Computed values

When the reaction O-In(acac)2* + H2O → O-In(OH)(acac)* + Hacac (co-reactant's ligand exchange; following O-H* + In(acac)3 → O-In(acac)2* + Hacac; the grafted In is bonded to two O of the surface) on amorphous InGaZnO4 with 6.9 OH per nm² (1.16 nm² cell) is calculated with HSE06-D3(BJ)//r2SCAN+rVV10 (remark: not checked against measurements; one patch of a glass that a learned potential made), the ΔE_rxn from the separated reactants to the separated products, at the most favourable site found is 0.38 eV.
We ran r2SCAN+rVV10 on an O atom (in ClMoO2; bonded to Mo, and to Ga of the surface) of reacted MoO2Cl2 (split into ClMoO2 (on Ga and O) and Cl (on Ga)) on bare (010) β-Ga2O3 (θ = 0.73 nm⁻²) (remark: the surface is metastable, as it has a lower form; other products may be lower) and found that its O–Mo bond length is 1.76 Å, its r(O_ads–Ga_surf) is 1.90 Å and its height along the surface normal, measured from the adsorbate-free slab's topmost heavy atom is 1.5 Å.
We ran r2SCAN meta-GGA on an O atom (bonded to 1 Ga and 3 Zn; 3.03 Å from the defect) at interstitial H (charge +1; as a hydroxyl; nearest metals Ga at 2.4 Å, Zn at 2.4 Å, Zn at 2.5 Å, Zn at 2.9 Å and Zn at 3.0 Å) in a-GaZnO (Ga:Zn = 1:2) (remark: such values missed their lab check; a learned potential made the glass; includes a lasting rearrangement of the glass; the sign means little, as η is near 1) and found that its nuclear quadrupole coupling constant C_Q of ¹⁷O is -2.44 MHz and its η (EFG) is 0.94.
We ran DD-PBE0 on HSE06 geometries on substitutional Au complexed with an interstitial vanadium atom in Si (charge +1, spin 1/2, about C2v symmetry, nucleus: Si with 3 Si at 2.33 to 2.36 Å and 1 Au at 2.40 Å, 4.65 Å from the atom with the most spin, mean of 2 alike) (remark: the ground state is unsure; may be spin-contaminated) and found that its net unpaired spin inside the atomic Voronoi polyhedron is -0.161 electrons.
We ran binary-encounter-Bethe (BEB) theory on G0W0 levels//ωB97X-D3(BJ) on gaseous AuBr (name: gold monobromide) (remark: not checked against measurements) and found that its total electron impact ionisation cross-section at 70 eV is 11.1 Å², its total electron impact ionisation cross-section at 100 eV is 10.7 Å², its total electron impact ionisation cross-section at 200 eV is 8.44 Å², its total electron impact ionisation cross-section at 500 eV is 4.96 Å² and its total electron impact ionisation cross-section at 1000 eV is 3.01 Å².
When an O atom (bonded to 3 Ga; 3.33 Å from the defect) at an O vacancy (charge +2; the missing O was bonded to 2 Ga and 2 Zn; nearest metals Ga at 2.1 Å, Zn at 2.2 Å, Ga at 2.4 Å, Ga at 3.5 Å and Zn at 3.5 Å) in a-GaZnO (Ga:Zn = 2:1) is calculated with r2SCAN meta-GGA (remark: not checked against measurements; a learned potential made the glass; includes a lasting rearrangement of the glass; without the cell's charged background, about 0.2 eV higher per unit of positive charge; with the core hole its sign may differ), the initial-state O 1s binding energy relative to the average for oxygen in the defect-free film is 0.78 eV and the O 1s binding energy shift without final-state effects, relative to the same atom in the absence of the defect is 0.62 eV.
When the protonolysis reaction SiCl2I2(g) + HI(g) → SiClI3(g) + HCl(g) is calculated with ωB97M-V//ωB97X-D3(BJ), the enthalpy change of the reaction at 298 K is 17.8 kJ/mol, the ΔG of reaction at 100 °C and 1 bar is 20.5 kJ/mol, the ΔG of reaction at 200 °C and 1 bar is 21.6 kJ/mol, the ΔG of reaction at 300 °C and 1 bar is 22.8 kJ/mol and the ΔG of reaction at 400 °C and 1 bar is 24.0 kJ/mol.
When a Zn atom (neighbours O at 1.94, 1.96 and 2.10 Å; H at 1.57 Å; nearest metal Zn at 2.82 Å; 1.57 Å from the defect) at an O vacancy with one H 4.1 Å away (charge -1; as H on metal; the missing O was bonded to 1 In and 3 Zn; the metals nearest to the vacant site are In at 1.4 Å, Zn at 1.8 Å, Zn at 2.1 Å, Zn at 2.7 Å and Zn at 3.3 Å) in a-InZnO (In:Zn = 1:3) is calculated with r2SCAN meta-GGA (remark: not checked against measurements; a learned potential made the glass; it may ionize in a larger cell; metals trap two of the electrons, and in HSE06 such forms are almost never as stable as charge +1; without the cell's charged background, about 0.2 eV higher per unit of positive charge; with the core hole its sign may differ), the initial-state Zn 1s binding energy relative to the average for zinc in the defect-free film is 0.37 eV and the Zn 1s binding energy shift without final-state effects, relative to the same atom in the absence of the defect is 0.27 eV.
When vacancy-assisted Ta migration in Ir-Al compound IrAl (space group Pm-3m) (Al-site substitutional–vacancy pair, vacancy also on the Al site) is calculated with r2SCAN meta-GGA, the Bader charge of Ta in the lowest-energy configuration is 1.70 e, the local magnetic moment on Ta in the most stable configuration is 0 μ_B, the defect relaxation volume in the ground state is 0.5 Å3, the d_min(Ta-Ir) in the lowest-energy configuration is 2.59 Å and the d_min(Ta-Al) in the lowest-energy configuration is 3.02 Å.
When Ti on the Hf site complexed with an interstitial N atom in monoclinic HfO2 (net charge +3 e) is calculated with r2SCAN meta-GGA, the Bader charge on a single O atom at 2.4 Å from the defect centre is -1.32 e, the Bader charge on a single O atom at 3.1 Å from the defect centre is -1.31 e, the Bader charge on a single Hf atom at 3.3 Å from the defect centre is 2.67 e, the Bader charge on a single O atom at 3.3 Å from the defect centre is -1.31 e, the Bader charge on a single Hf atom at 3.5 Å from the defect centre is 2.64 e and the Bader charge on a single O atom at 3.7 Å from the defect centre is -1.28 e.
When a Zn atom (bonded to 4 O at 1.95 to 1.96 Å) in a-InGaZnO (In:Ga:Zn = 1:1:4) (quenched sample no. 5, free of defects) is calculated with LAK on r2SCAN geometries (remark: such values missed their lab check; a learned potential made the glass), the QCC C_Q for Zn-67 is -12.6 MHz.
We ran r2SCAN+rVV10 on the enol of pentane-2,4-dione adsorbed on the clean (110) face of GaP (non-dissociative adsorption, θ = 0.80 nm⁻²) and found that its distortion energy of the surface on adsorption is 0.16 eV, its E(adsorbate in adsorbed geometry) − E(relaxed free adsorbate) is 0.10 eV, its interaction energy of the strained adsorbate and surface in the distortion/interaction analysis is -1.43 eV and its nonlocal dispersion contribution to the adsorption energy is -0.36 eV.